{"compound": "β-strontium orthosilicate", "system": "rubidium-for-strontium substitution (8-fold site), site fraction 1/8", "method": "DFT (r2SCAN)", "unit cell dimension a [angstrom]": 5.746, "lattice parameter b [angstrom]": 7.150, "cell parameter along the c axis [angstrom]": 11.19, "average bond length at the dopant site (8 nearest neighbors) [angstrom]": 2.804, "per-atom volume change ΔV/V0 [%]": 3.970}
{"compound": "sodium yttrium pyrophosphate (NaYP₂O₇)", "space_group": "P2₁", "method": "DFT-PBEsol", "computed largest gap near EF [eV]": 5.393, "computed electronic gap between occupied and empty levels [eV]": 5.393}
{"compound": "SrMgPd₂Ga", "space_group": "I4̄m2", "system": "(100) slab, d_slab = 8.4 Å", "method": "DFT (r2SCAN)", "remark": "doubtful", "near-Fermi-level density of states (DOS, window half-width ≈ 0.2 eV) [states/eV per atom]": 0.498}
{"compound": "V₂MoCr", "space_group": "P4/mmm", "system": "(110) slab, d_slab = 6.3 Å", "method": "hybrid DFT (HSE06)", "computed band gap Eg [eV]": 0.00}